formula & symmetry & method & remark & result \\
\hline
strontium hafnium fluoride SrHfF$_{6}$ & Cmme & r²SCAN & - & electron effective mass 9.00 m0 \\
IrBr$_{2}$Cl$_{2}$ & P2/m & r2SCAN+rVV10 & - & distance between the nearest iridium and chlorine atoms 2.29 angstrom; distance between the nearest iridium and bromine atoms 2.43 angstrom \\
intermetallic La$_{2}$Au$_{5}$Zn$_{5}$ & Pmmm & r²SCAN & - & La-5d N(E$_{F}$) per eV per La atom 1.34; La-4f N(E$_{F}$) per eV per La atom 0.13; Au-5d N(E$_{F}$) per eV per Au atom 0.091; Zn-3d N(E$_{F}$) per eV per Zn atom 0.008 \\
Pd$_{2}$SbO$_{6}$ & P4$_{2}$/mnm & r²SCAN & - & average volume per atom 11 Å3/atom \\
calcium uranium nitride Ca$_{5}$UN$_{4}$ & C2/m & r²SCAN & - & magnitude of the U spin magnetic moment with spin-orbit coupling 0.83 Bohr magnetons \\
intermetallic ScMgRu & Cmcm & r²SCAN & - & interband ε$_{2}$ at 0.5 eV 57; interband ε$_{2}$ at 0.75 eV 37; interband ε$_{2}$ at 1 eV 23; interband ε$_{2}$ at 1.25 eV 17; interband ε$_{2}$ at 1.5 eV 22; interband ε$_{2}$ at 2 eV 17 \\
intermetallic V$_{6}$AuAl$_{5}$ & Immm & r²SCAN & With all its spins parallel, the crystal lies 150 meV per spin above this order in r2SCAN, which is far less than in the model. So its spins don't follow the model, and none of these values can be relied on & AFM–PM transition temperature T$_{N}$ 1830 K; mean-field transition temperature T$_{MF}$ 2440 K; Curie–Weiss temperature -1860 K; magnon bandwidth 774 meV; spin-wave velocity along the fastest direction 200 km/s \\
lanthanum rhodium carbide LaRhC$_{2}$ & Cc & r²SCAN & - & real part ε$_{1}$ of the complex permittivity for 633 nm light 12; imaginary part of the dielectric constant at a wavelength of 633 nm 19 \\